* rutile HfO2: WC (remark: doubtful: it includes the strain energy of another functional's geometry) E − E_fluorite -10.70 meV/atom
* monoclinic ZrO2 (space group P21/c): r2SCAN+rVV10 E − E_fluorite -45.64 meV/atom
* CaF2 (space group #136): DFT-r2SCAN (remark: doubtful: it includes the strain energy of another functional's geometry) E − E_fluorite 82.83 meV/atom